| crystal | system | theory | remark | ¹⁷O C_Q [MHz] | η (EFG) |
|---|---|---|---|---|---|
| a-InGaZnO$_4$ obtained at a quenching rate of 270 K ps⁻¹ | O atom (bonded to 1 In, 1 Ga and 1 Zn at 1.82 to 2.11 Å), defect-free, quenched sample 5 | DFT-r2SCAN | such values missed their lab check; a learned potential made the glass | 4.74 | 0.42 |